First-principles data

Hg$_{2}$SeTe$_{5}$Zn$_{4}$ (space group No. 156); TASK; electron effective mass: 0.10 electron masses
Au2SnS2Se (space group Cmc21); DFT (PBEsol) (remark: doubtful); electron effective mass: 0.35 electron masses
Na2ZnSiTe4 (space group I-4); DFT-LDA; electron effective mass: 1.19 electron masses
CdZn3SSe3 (space group Cm); DFT-LDA; electron effective mass: 0.10 electron masses
AuInS$_{2}$ (space group No. 166); rMGGAC (remark: doubtful); electron effective mass: 0.34 electron masses
KLiNaSb (space group No. 160); DFT (PBEsol) (remark: doubtful: the gap is so narrow that the bands may be inverted); electron effective mass: 0.09 electron masses
BaCdHP (space group No. 186); TASK; electron effective mass: 0.38 electron masses
CaLi$_{2}$Rb$_{2}$Se$_{4}$Zn (space group No. 21); DFT (PBEsol); electron effective mass: 0.28 electron masses
Mg$_{6}$S$_{8}$Sn (space group No. 225); DFT-LDA; electron effective mass: 0.32 electron masses
Al$_{3}$As$_{2}$GaPSb (space group No. 1); DFT (r2SCAN) (remark: doubtful); electron effective mass: 0.23 electron masses
Be$_{2}$Cd$_{4}$SeTe$_{5}$ (space group No. 156); DFT-LDA; electron effective mass: 0.08 electron masses
Al$_{2}$HfPbSe$_{6}$ (space group No. 148); DFT (r2SCAN) (remark: doubtful); electron effective mass: 0.66 electron masses
AgAlS$_{4}$Si (space group No. 82); SCAN; electron effective mass: 0.37 electron masses
barium metatantalate (space group No. 162); DFT-LDA (remark: doubtful); electron effective mass: 2.03 electron masses
Cl$_{6}$CsInKLi (space group No. 156); DFT (PBEsol); electron effective mass: 0.63 electron masses
AlGa$_{4}$P$_{6}$Sc (space group No. 156); r²SCAN+SOC (remark: doubtful); electron effective mass: 1.55 electron masses
Sr6Al4AsP7 (space group P1); DFT (PBEsol); electron effective mass: 0.72 electron masses
Ge$_{3}$Se$_{2}$Sn$_{3}$Te$_{4}$ (space group No. 12); hybrid DFT (HSE06) (remark: doubtful); electron effective mass: 0.18 electron masses
GeHfN$_{4}$Pb$_{2}$ (space group No. 8); DFT (r2SCAN); electron effective mass: 0.53 electron masses
Li$_{5}$PTe (space group No. 123); hybrid DFT (HSE06); electron effective mass: 0.40 electron masses
BeCu$_{2}$SnTe$_{4}$ (space group No. 82); DFT (r2SCAN) (remark: doubtful: the gap is so narrow that the bands may be inverted); electron effective mass: 0.19 electron masses
AgKTe (space group No. 187); vdW-DF3-opt2 (remark: doubtful: the gap is so narrow that the bands may be inverted); electron effective mass: 0.06 electron masses
AlVO4 (space group Cmcm); DFT (r2SCAN) (remark: doubtful); electron effective mass: 2.40 electron masses
Al$_{4}$CdSb$_{4}$Te (space group No. 160); optB86b-vdW; electron effective mass: 0.09 electron masses